crystal; space group; case; functional; specific surface energy [J m-2]
CoNi5; P4/mmm; (103) surface, ending in CoNi5 over CoNi5; r2SCAN; 2.17
SnZnCa(101̄0) surface; P6₃/mmc, no. 194; Zn (out of ZnSn) termination above Sn (out of ZnSn) and 2 Ca; r2SCAN; 0.89
Al₃GaO₆(101) surface; P1̄, no. 2; GaAl termination above 2 O; r2SCAN; 1.35
ZnSr₂AsN(101̄) surface; P2₁/m, no. 11; As termination above Sr; r2SCAN; 0.78